Simulation summary

Formula; Case; Method; Remark; ICOHP_avg,before of retained Ga–As back bonds for surface Ga that ends up bonded to 1 added O [eV]; Mean ICOHP per intact Ga–As back bond in the modified surface, surface Ga carrying 1 added O [eV]
GaAs(110) slab, initially bare, with O surface coverage of 13.3 atoms per square nanometre; 1.35 nm² surface cell; r2SCAN+rVV10; "a rebuilt layer, which a real surface needn't reach; from a provisional projection"; -4.89; -5.00